Calculated properties

Na2LiAu3C6 (space group R32) / HSE06 hybrid DFT / calculated band gap 2.6 eV
Ba<sub>3</sub>HfSn<sub>2</sub>O<sub>9</sub> (space group No. 164) / DFT (PBEsol) / formation energy -2.8 eV/atom
In3Ga2P4Sb (space group R3m) / HSE06 hybrid DFT / volume 25 Å³/atom
BaSrS<sub>2</sub>O<sub>6</sub> (space group No. 148) / DFT (PBEsol) (remark: without LO-TO splitting) / highest zone-center phonon 936 cm-1
GaAlAsSb (space group No. 156) / DFT (PBEsol) / shear modulus (Hill average) 32.73 GPa / Young's modulus (Hill average) 82.96 GPa / elastic constant C11 106.1 GPa / elastic constant C12 40.56 GPa / elastic constant C13 28.57 GPa / elastic constant C33 128.0 GPa
HgZnSe<sub>2</sub> (space group No. 122) / HSE06 hybrid DFT / calculated band gap 1.0 eV
MgCdZn<sub>2</sub>Te<sub>4</sub> (space group No. 111) / HLE17 / electron effective mass 0.16 m_e
AgH<sub>3</sub>N<sub>3</sub>C<sub>3</sub>O<sub>3</sub>Cl (space group No. 160) / HSE06 hybrid DFT / calculated band gap 5.6 eV
Li<sub>6</sub>AsO<sub>5</sub>I (space group No. 216) / DFT (PBEsol) / shear modulus (Hill average) 34.14 GPa / Young's modulus (Hill average) 85.31 GPa / elastic constant C11 96.41 GPa / elastic constant C12 36.84 GPa / elastic constant C44 37.40 GPa
MnNbVO<sub>6</sub> (space group No. 1), keeping the CuNbVO<sub>6</sub> lattice / DFT (PBEsol) (remark: without LO-TO splitting) / highest zone-center phonon 840 cm-1
MnFeB<sub>2</sub> (space group No. 44) / MACE-MPA-0 (machine-learned potential) / bulk modulus 178 GPa
SnPbSi<sub>2</sub>Te<sub>6</sub> (space group No. 149) / DFT-LDA / formation energy -0.1 eV/atom
V<sub>3</sub>Cu<sub>5</sub> (space group No. 38) / r2SCAN+D3(BJ) (remark: doubtful: it includes the strain energy of another functional's geometry) / formation energy 0.1 eV/atom
Cu<sub>2</sub>Al<sub>2</sub>S<sub>2</sub>TeSe (space group No. 1) / PET-OMAD-S (machine-learned potential) / volume 21 Å³/atom
ZrPtSSe<sub>3</sub> (space group No. 156) / HSE06+D3(BJ) / volume 21 Å³/atom
MgRuAs (space group No. 129) / r2SCAN meta-GGA / formation energy -0.5 eV/atom